Computed values

Task: estimate the transition-state theory on r²SCAN+rVV10 result for the reaction SiH3* → SiH2* + H* (decomposition of an adsorbed fragment; the group's H moves to a surface C atom that is bonded to its site) at the two atoms of one dimer (C-SiH3 and bare C) on 2×1-reconstructed diamond(001) surface, otherwise fully H-terminated (surface cell area 1.01 nm²) (remark: this method missed its lab check on barriers).
Answer: log10(k/s⁻¹) at 700 °C 8.2, log10(k/s⁻¹) at 900 °C 9.0 and log10(k/s⁻¹) at 1100 °C 9.6